surface reaction Al(CH3)2ClI* → Al(CH3)2Cl* + I* over θ-CuAl2(101) (Al/Cu termination) / harmonic transition-state theory on rev-vdW-DF2 (remark: this method missed its lab check on barriers) / log10 kf(200 °C) in s⁻¹: 9.7 / log10 kf(300 °C) in s⁻¹: 10.3 / log10 kf(400 °C) in s⁻¹: 10.7 / log10 of the reverse reaction rate per site in s⁻¹ at unit coverages and 300 °C: 5.7